Simulation summary

According to r²SCAN, Au8Cr (I4/mmm, no. 139) has a formation energy per atom of -0.04 eV per atom.
According to r2SCAN+U, KNpSnBr6 (P-31c) has a Np local moment of 3.78 μ_B.
At the r2SCAN+rVV10 level, C10H18Cl4CuN4 (P-1, no. 2) shows a Vzz(Cu) of -14.7 ×10²¹ V/m², a η of the EFG at Cu of 0.25, a magnitude of CQ(Cu) of 78.3 MHz and a maximum copper nuclear quadrupole resonance (NQR) frequency of 39.6 MHz.
At the r²SCAN level, Au6PtZn10 (P-31m, no. 162) shows a Pt 5d PDOS per atom integrated over occupied states of 9.4, a centroid of the occupied Pt 5d PDOS (EF = 0) of -2.98 eV, an Au 5d PDOS per atom integrated over occupied states of 9.8, a centroid of the occupied Au 5d PDOS (EF = 0) of -5.15 eV, a Zn 3d PDOS per atom integrated over occupied states of 10 and a centroid of the occupied Zn 3d PDOS (EF = 0) of -7.64 eV.
According to r²SCAN, Y2GaSi (Amm2) has a plasma energy ħω_p of 2.50 eV, a √⟨v_F²⟩ of 4.22 ×10⁵ m/s, a λ × ρ0 of 35.3 ×10⁻¹⁶ Ω m², a minimum unscreened plasma frequency of 0.96 eV, an ωp,max of 4.02 eV and a ρλ along the most favorable axis of 14.1 ×10⁻¹⁶ Ω m².
According to r²SCAN, MnMoTaTi (F-43m, no. 216) has an average Bader volume per Ti atom of 10.2 Å³, an average Bader volume per Ta atom of 16.9 Å³, an average Bader volume per Mo atom of 19.6 Å³ and an average Bader volume per Mn atom of 15.2 Å³.
According to r2SCAN+U, AuCrF6 (R-3) has a Cr local moment of 2.24 μ_B, an Au local moment of -0.97 μ_B and a F local moment of -0.11 μ_B.
At the r2SCAN+rVV10 level, cubic perovskite cesium strontium chloride shows a VB1–VB2 splitting of 0.00 eV.
At the r²SCAN level, AgPuSn (P63/mmc, no. 194) shows a real part ε1 of the complex permittivity for 633 nm light of 0.57 and a dielectric loss factor ε″ at 633 nm wavelength of 20.
At the r²SCAN level, La2MgRh3Ge4 (P-4m2) shows a Ge 4s PDOS per atom integrated over occupied states of 1.4, a centroid of the occupied Ge 4s PDOS (EF = 0) of -8.83 eV, a Ge 4p PDOS per atom integrated over occupied states of 2.9 and a centroid of the occupied Ge 4p PDOS (EF = 0) of -2.94 eV.
According to r²SCAN, NbV8W3 (P3m1, no. 156) has a formation energy per atom of -0.04 eV per atom.
At the r²SCAN level, Ga4S7Sn (Pmn21, no. 31) shows an electron density-of-states effective mass of 2.6 m₀, an effective density of states for electrons at T = 300 K of 1e+20 cm⁻³, an energy difference between the first and second conduction bands of 0.00 eV, a hole mass of 3.5 m₀, a mdh* of 5.9 m₀ and a NV (300 K) of 3.6e+20 cm⁻³.
At the r²SCAN level, Pt2SrZn2 (I4/mmm, no. 139) shows a G of 38.4 GPa, an E of 102 GPa, a Poisson's ratio of 0.33, a theoretical density of 10.4 g/cm³, a bulk modulus under hydrostatic loading of 97.0 GPa and an AU of 0.15.
According to r2SCAN+rVV10, Ag2F4MoO2 (C2/m, no. 12) has a Vzz(O) of 3.53 ×10²¹ V/m², a η of the EFG at O of 0.78, a magnitude of CQ(O) of 2.19 MHz, a maximum oxygen nuclear quadrupole resonance (NQR) frequency of 0.599 MHz, a Vzz(F) of -7.33 ×10²¹ V/m² and a η of the EFG at F of 0.78.
At the r²SCAN level, C2GeZnZr4 (P-6m2, no. 187) shows a shortest Zr–C distance of 2.30 Å, a shortest Zr–Ge distance of 2.90 Å and a shortest Zr–Zn distance of 2.99 Å.
At the r2SCAN+rVV10 level, K5Cr2S6 (Cc) shows a formation energy per atom of -1.19 eV per atom.
According to r²SCAN, CuNbO3 (C2/m) has a G of 25.0 GPa, an E of 64.6 GPa, a Poisson's ratio of 0.29, a theoretical density of 4.93 g/cm³, a bulk modulus under hydrostatic loading of 37.7 GPa and an AU of 4.9.
At the r²SCAN level, Cu3MgNi2 (P6/mmm, no. 191) shows a wavelength of the reflectance dip of 560 nm and a reflectivity at the dip wavelength of 50 %.
At the r²SCAN level, Cs2SrNpO6 (Fm-3m) shows a plasma energy ħω_p of 0.75 eV, a √⟨v_F²⟩ of 0.52 ×10⁵ m/s, a λ × ρ0 of 48.8 ×10⁻¹⁶ Ω m² and a transport spin polarisation of -100 %.
According to r²SCAN, Pb2HgO2BrCl (Cm) has a formation energy per atom of -1.10 eV per atom.
According to r2SCAN+rVV10, Ta2WTe6 (C2/m) has an absorptive part of the interband relative permittivity at 3 eV of 11 and an absorptive part of the interband relative permittivity at 5 eV of 12.
According to r2SCAN+U, Cr2GdK2O8Rb (C2, no. 5) has a magnitude of CQ(K) of 0.626 MHz, a maximum potassium nuclear quadrupole resonance (NQR) frequency of 0.353 MHz, a Vzz(Gd) of -1.93 ×10²¹ V/m², a η of the EFG at Gd of 0.81, a magnitude of CQ(Gd) of 59.3 MHz and a maximum gadolinium nuclear quadrupole resonance (NQR) frequency of 32.7 MHz.
At the r²SCAN level, Ir2MoPt (Ama2, no. 40) shows an absorptive part of the interband relative permittivity at 0.5 eV of 130, an absorptive part of the interband relative permittivity at 0.75 eV of 72, an absorptive part of the interband relative permittivity at 1 eV of 52, an absorptive part of the interband relative permittivity at 1.25 eV of 42, an absorptive part of the interband relative permittivity at 1.5 eV of 39 and an absorptive part of the interband relative permittivity at 2 eV of 41.
At the r²SCAN level, PRh6Sc2 (Fm-3m, no. 225) shows a Vzz(Sc) of 0.00 ×10²¹ V/m², a Vzz(Rh) of -1.38 ×10²¹ V/m², a η of the EFG at Rh of 0.00 and a Vzz(P) of 0.00 ×10²¹ V/m².
At the r²SCAN level, MoPt4Rh (C2/m, no. 12) shows an average Bader volume per Mo atom of 12.3 Å³, an average Bader volume per Rh atom of 13.7 Å³ and an average Bader volume per Pt atom of 15.9 Å³.
According to r²SCAN, BaF6Nb (R-3m, no. 166) has a shortest Nb–F distance of 1.98 Å and a shortest Ba–F distance of 2.59 Å.
According to r²SCAN, Os3Si5U2 (C2/c, no. 15) has a Si 3p PDOS per atom integrated over occupied states of 2.6 and a centroid of the occupied Si 3p PDOS (EF = 0) of -4.07 eV.
According to r²SCAN, CoPt4 (I4/mmm) has a N(EF) with SOC of 0.95 per eV per atom and a cohesive energy including spin-orbit coupling of 5.12 eV per atom.
According to r²SCAN, CaLaGe (P-62m) has a cell volume per atom of 29.1 Å3/atom.
According to r²SCAN, Co4CuNi15 (P4/mmm, no. 123) has a net spin moment of 0.91 μ_B/atom.
According to r²SCAN, Ge4Ir2Y3 (C2/m, no. 12) has a Ge 4p PDOS per atom integrated over occupied states of 2.9 and a centroid of the occupied Ge 4p PDOS (EF = 0) of -3.35 eV.
At the r2SCAN+rVV10 level, C6H2Ag2N2O4 (P43) shows an incompressibility of 38 GPa.